Within transition-state theory on rev-vdW-DF2//r²SCAN+rVV10, the reaction acetone → C3H6O* (in which the surface's O-Si bond parts) on amorphous SiO2 with 4.1 OH per 100 Å² of surface (1.45 nm² supercell, gas pressure 10 Pa) (remark: this method missed its lab check on sticking probabilities; one patch of a glass that a learned potential made; the slab has a lower form; with estimated vibrations) is found to have an Arrhenius activation energy referenced to the adsorbed state at 250 °C of 2.03 eV, a log10 of the forward rate constant from the adsorbed state (s⁻¹) at 250 °C of -8.2, a log10 of the reverse rate constant in s⁻¹ at 250 °C of -6.2 and a decadic logarithm of the reaction probability per incident molecule at 250 °C of -15.8. The reaction O-H* + Ru(cymene)(chd) → O-Ru(cymene)(chd·H)* (Ru(cymene)(chd) = (1,3-cyclohexadiene)(p-cymene)ruthenium) on β-Si3N4(0001) with 6.0 OH and 6.0 NH per nm² (1.50 nm² cell, gas at 10 Pa) was studied in transition-state theory on ωB97M-V//r²SCAN+rVV10 (remark: r2SCAN+rVV10 missed its lab check on sticking probabilities; a lower path may exist; the slab has a lower form), where its Arrhenius activation energy referenced to the adsorbed state at 250 °C equals 1.70 eV, its log10 of the forward rate constant from the adsorbed state (s⁻¹) at 250 °C equals -3.3, its log10 of the reverse rate constant in s⁻¹ at 250 °C equals 3.7 and its log10 of the forward rate per site in s⁻¹ at 250 °C, ignoring the reverse reaction equals -9.1.